Computed values

triclinic N4Sr4Ti in No. 2 by r2SCAN with spin–orbit coupling → valence spin splitting 0.00 meV, valence spin splitting coefficient α 0.00 eV Å, conduction spin splitting 0.00 meV, conduction spin splitting coefficient α 0.00 eV Å
NiCo3Te8 in R-3m by r2SCAN+rVV10 → absorption of a small sphere in water (400 to 700 nm) 18 μm²/μm³, absorption of a small sphere in water (700 to 1350 nm) 7.0 μm²/μm³